{"formula": "amorphous In0.56Mg0.21Ga0.16Sn0.07O1.43", "xc": "r2SCAN with HSE06's shift", "remark": "a learned potential made the glass", "RI at 633 nm": 2.018}
{"formula": "amorphous Hf59Y23Zr11Si7 oxynitride with 14% N", "xc": "r2SCAN+rVV10", "remark": "a learned potential made the glass", "mass density ρm [g/cm³]": 7.776, "Young's modulus E [GPa]": 139, "average cation coordination number": 6.16, "average distance between bonded atoms [Å]": 2.155, "formation energy [eV/atom]": -3.40}
{"formula": "amorphous Ge27S28Sb20Se25", "xc": "r2SCAN with HSE06's shift", "remark": "a learned potential made the glass; this method failed a lab check: Tauc gap, between like materials", "calculated Tauc gap [eV]": 1.17}
{"formula": "amorphous Zn0.51In0.33Hf0.08Sn0.08O1.325", "xc": "r2SCAN+rVV10", "remark": "a learned potential made the glass", "mass density ρm [g/cm³]": 6.567, "Young's modulus E [GPa]": 103, "average cation coordination number": 5.01, "average distance between bonded atoms [Å]": 2.074, "formation energy [eV/atom]": -1.86}